Computed values

Mo(110), with half a layer of O in threefold hollows (2×1), surface Mo atom (bonded to O and 10 Mo, and to O of the adsorbate; 1.0 Å below the adsorbate-free surface's top heavy atom) beside intact adsorbed tricarbonyl(1,3-cyclohexadiene)ruthenium, coverage 0.89 per nm² by r2SCAN ΔSCF on r2SCAN+rVV10 geometries (remark: its lab check passed, but had no case like this; a bond of the surface opens) => binding energy of the Mo 3d5/2 photoemission line (zero at the Fermi level, calibrated using one measured line) 228.28 eV, molybdenum 3d5/2 core-electron binding energy shift (ΔCEBE) from the same level in the substrate 0.38 eV, Mo 3d5/2 initial-state shift vs. the substrate line 0.51 eV, relaxation contribution to the Mo 3d5/2 chemical shift with respect to the substrate peak -0.13 eV